DFT results

Q: What does PBEsol give for the N_O defect (next to 2 Sc and 1 W) in BiWSc2O8 (space group No. 65) (site fraction 1/16)?
A: The density of states within about 0.4 eV of the Fermi level is 0.182 states/eV per atom.

Q: What does PBEsol give for Nb substituting for Ta (site 2 of 2) in HfTi2TaN4 (space group P3m1) (16.7% Nb)?
A: The density of states within about 0.4 eV of the Fermi level is 0.365 states/eV per atom.

Q: What does HSE12s give for the Sn_Si defect in Rh3Zr2Si (space group No. 166) (site fraction 1/4)?
A: The density of states within about 0.4 eV of the Fermi level is 0.450 states/eV per atom.

Q: What does r2SCAN give for Fe3H4O2F8 (space group C2/m) (remark: not the ground state)?
A: The density of states within about 0.4 eV of the Fermi level is 0.228 states/eV per atom, the spin polarisation near the Fermi level is -100 % and the largest spin moment on one atom is 4.056 μB.